Computed values

DD-RSH-CAM gives a Ge atom occupying an As lattice site (GeAs) in skutterudite iridium triarsenide a transition level above valence band (0/-1) of 0.00 eV and a transition level below conduction band (0/-1) of 0.51 eV.
r2SCAN+U predicts that the (121) surface of holmium orthoferrite (HoFeO<sub>3</sub>) (O-terminated, with 2 O, O and O beneath) has an outer atoms move out from slab middle (O) of -0.11 Å.
DFT (r2SCAN) gives Ge(TeO<sub>3</sub>)<sub>2</sub>(011) surface in P2<sub>1</sub>/c (O-terminated, with Te and O beneath) a surface energy of 0.56 J/m².
DFT (r2SCAN) predicts that Ti<sub>5</sub>Si<sub>4</sub>(001) surface in P4<sub>1</sub>2<sub>1</sub>2 (terminated by half a layer of Ti, with Ti and Si beneath) has a mean surface energy of 2.30 J/m² and a mean tensile surface stress averaged over directions of 1.4 N/m.
r2SCAN with HSE06 band edges gives F on O's site in Ra2In2O5 in Ima2 (site 8c at 0.01 0.75 0.25, in the growth that favours it most) a formation energy with Fermi level in mid gap of -0.42 eV.
r2SCAN with HSE06 band edges predicts that a S-site vacancy (VS) in Ag<sub>4</sub>CdSi<sub>2</sub>S<sub>7</sub> in Cc (at (0.43, 0.28, 0.94) on Wyckoff site 4a, growth optimized to form this defect) (remark: further charges may be stable) has a formation energy with Fermi level at valence band top (charge +2) of 0.11 eV, a formation energy with Fermi level at valence band top (charge 0) of 1.77 eV, a formation energy with Fermi level at valence band top (charge -1) of 3.66 eV and a formation energy with Fermi level at valence band top (charge -2) of 5.96 eV.
DFT (r2SCAN) predicts that Mg<sub>8</sub>Ga(100) surface in I4/mmm (terminated by half a layer of Mg<sub>2</sub>Ga, with 2 Mg beneath) has a tensile surface stress averaged over directions of 0.7 N/m.
r2SCAN+rVV10 with HSE06 band edges gives a Sb atom occupying a Se lattice site (SbSe) in 2H-tungsten diselenide (under the most favorable growth conditions for the defect) a formation energy with Fermi level in mid gap of 0.92 eV.